Simulation summary

## PuSn2 (P6/mmm)
PBEsol+SOC results
density of electronic states g(E) within roughly 0.4 eV on either side of the Fermi level: 1.892 states/eV per atom
largest local magnetic moment (spin contribution): 5.054 μ_B
max. abs. orbital moment on a single atom: 2.171 μ_B

## AlAg (P-6m2), superlattice with 1/1 periodicity
HSE06 results
ΘD (elastic): 312.2 K

## MgAl2Se4 (P-42m)
SCAN results
remark: doubtful: it includes the strain energy of another functional's geometry
formation energy: -1.13 eV atom⁻¹

## GePbC (I41md)
HSE06 results
remark: doubtful: the cell's symmetry or starting geometry may have kept it from a lower structure
density of electronic states g(E) within roughly 0.4 eV on either side of the Fermi level: 0.392 states/eV per atom

## YNi2SiGe (P4/nmm), superlattice with 1/1 periodicity
MACE-MPA-0 (machine-learned potential) results
bulk elastic modulus: 121 GPa

## LaWN2 (P4/mmm)
r2SCAN results
a: 4.036 angstrom
length of lattice vector c: 3.540 angstrom
crystal density: 10.10 g/cm3
mean distance to the closest neighbouring atom: 2.185 angstrom
mean separation ⟨d⟩ between tungsten and its 4 closest neighbors: 2.018 angstrom

## FeCoC (P2/m), superlattice with 1/1 periodicity
r²SCAN+SOC results
density of electronic states g(E) within roughly 0.4 eV on either side of the Fermi level: 0.786 states/eV per atom
largest local magnetic moment (spin contribution): 2.028 μ_B
max. abs. orbital moment on a single atom: 0.031 μ_B

## MnAsTe2 (R-3m), superlattice with 4/4 periodicity
PET-OMat-S (machine-learned potential) results
V/N: 25.1 Å³/atom